Within r2SCAN, Dy2O2(CN2) (space group P-3m1) is found to have an rms thermal displacement of N atoms parallel to c at 298 K of 0.074 Å and a square root of the mean-square displacement (MSD) of N along an axis normal to c at 298 K of 0.109 Å.

ordered TiGe0.25Si0.75 (space group P2_1/m, monoclinic) was studied in r2SCAN, where its u_rms(Ti) along a at 298 K equals 0.062 Å, its root-mean-square displacement of titanium atoms along b at 298 K equals 0.065 Å, its rms thermal displacement of Ti atoms parallel to c at 298 K equals 0.063 Å, its u_rms(Ge) along a at 298 K equals 0.063 Å, its root-mean-square displacement of germanium atoms along b at 298 K equals 0.060 Å and its rms thermal displacement of Ge atoms parallel to c at 298 K equals 0.066 Å.

Within r2SCAN, ULa3O6Cl3 (space group P6_3/m, hexagonal) is found to have an rms thermal displacement of Cl atoms parallel to c at 298 K of 0.103 Å and a square root of the mean-square displacement (MSD) of Cl along an axis normal to c at 298 K of 0.113 Å.

BaZn2Sn2O7 (space group I4/mmm) was studied in r2SCAN, where its rms thermal displacement of Ba atoms parallel to c at 298 K equals 0.093 Å, its square root of the mean-square displacement (MSD) of Ba along an axis normal to c at 298 K equals 0.075 Å, its rms thermal displacement of Zn atoms parallel to c at 298 K equals 0.103 Å, its square root of the mean-square displacement (MSD) of Zn along an axis normal to c at 298 K equals 0.070 Å, its rms thermal displacement of Sn atoms parallel to c at 298 K equals 0.052 Å and its square root of the mean-square displacement (MSD) of Sn along an axis normal to c at 298 K equals 0.058 Å.

Within r2SCAN, marcasite-type FeSe2 (space group Pnnm, orthorhombic) is found to have a u_rms(Fe) along a at 298 K of 0.056 Å, a root-mean-square displacement of iron atoms along b at 298 K of 0.054 Å, an rms thermal displacement of Fe atoms parallel to c at 298 K of 0.058 Å, a u_rms(Se) along a at 298 K of 0.060 Å, a root-mean-square displacement of selenium atoms along b at 298 K of 0.057 Å and an rms thermal displacement of Se atoms parallel to c at 298 K of 0.060 Å.

Within r2SCAN, A-type Lu2O3 (space group P-3m1, trigonal) is found to have an rms thermal displacement of Lu atoms parallel to c at 298 K of 0.068 Å, a square root of the mean-square displacement (MSD) of Lu along an axis normal to c at 298 K of 0.073 Å, an rms thermal displacement of O atoms parallel to c at 298 K of 0.084 Å and a square root of the mean-square displacement (MSD) of O along an axis normal to c at 298 K of 0.088 Å.

RbAuH4 (space group C2/c) was studied in r2SCAN, where its u_rms(H) along a at 298 K equals 0.229 Å, its root-mean-square displacement of hydrogen atoms along b at 298 K equals 0.259 Å and its rms thermal displacement of H atoms parallel to c at 298 K equals 0.311 Å.

Al2La2GeS8 (space group Cmc2_1, orthorhombic) was studied in r2SCAN, where its u_rms(Ge) along a at 298 K equals 0.083 Å, its root-mean-square displacement of germanium atoms along b at 298 K equals 0.086 Å, its rms thermal displacement of Ge atoms parallel to c at 298 K equals 0.104 Å, its u_rms(S) along a at 298 K equals 0.095 Å, its root-mean-square displacement of sulfur atoms along b at 298 K equals 0.102 Å and its rms thermal displacement of S atoms parallel to c at 298 K equals 0.111 Å.